[r²SCAN] Cs2S2O6 [P6_3mc]: density = 3.47 g/cm³, energy above competing phases = 18 meV/atom, cohesive energy = 4.22 eV/atom [measured: Cs2S2O6 (hexagonal K1_2, P6322): density 3.49 g/cm³]
[r²SCAN] intermetallic CaCu4In [F-43m]: bulk modulus = 98 GPa